DFT results

RuAsP (space group No. 31), +1% (001) biaxial strain / revPBE0 / theoretical band-gap energy 1.66 eV; vs experiment: unstrained RuAsP (phase not stated): band gap = 0.8 eV
N2S3O (space group No. 9) / HSE06+D3(BJ) / theoretical band-gap energy 3.09 eV
Ba2MgCd3Ge4 (space group No. 21), +1% (001) biaxial strain / r²SCAN / theoretical band-gap energy 0.00 eV
TaV2C (space group P63/mmc) / HSE06 / theoretical band-gap energy 0.00 eV
In4N3P (space group Cm) / PBEsol+D3(BJ) / theoretical band-gap energy 0.00 eV
Al3BSb4 (space group No. 38) / r²SCAN (remark: doubtful: the gap is so narrow that the bands may be crossed or inverted) / theoretical band-gap energy 0.03 eV
MnFe2Al3 (space group No. 123) / PBEsol / theoretical band-gap energy 0.00 eV
VMnIrNi (space group No. 47) / r2SCAN+rVV10 (remark: doubtful) / theoretical band-gap energy 0.00 eV
CdZn2Se3 (space group No. 44), at 4 GPa / LDA / theoretical band-gap energy 1.03 eV
ScGe2NbO8 (space group I-4m2), on the lattice of YGe2NbO8 / DD-RSH-CAM / theoretical band-gap energy 5.67 eV
ScHAt2 (space group P63/mmc) / DSH / theoretical band-gap energy 3.06 eV
MgRuSn (space group No. 47), lattice fixed to that of MgRuGa / HSE06 / theoretical band-gap energy 0.00 eV